Computed values

formula  space group  case  functional  result  observed
BiSbTe3  R3m  sheet, 3 layers  DFT (LDA)  conduction-band effective mass 0.08 mₑ  -
NdMn2Si2  I4/mmm  Ca substituting for Nd, 1 in 5  DFT-PBEsol  density of states within about 0.4 eV of the Fermi energy 1.560 states/eV per atom; near-EF spin polarization 48.94 %; total spin moment per cell 30.34 Bohr magnetons; largest on-site spin moment 2.874 Bohr magnetons  -
Heusler VMn2Al  -  -  SevenNet-0 (machine-learned potential)  E_form -0.32 eV per atom  -
alpha-gallium sesquioxide(0001) slab  R-3c  thickness t = 9.1 Å  DFT-PBE  conduction band minimum below the vacuum level 4.19 eV  Ga2O3 (C2/m): electron affinity = 4 eV (approximate)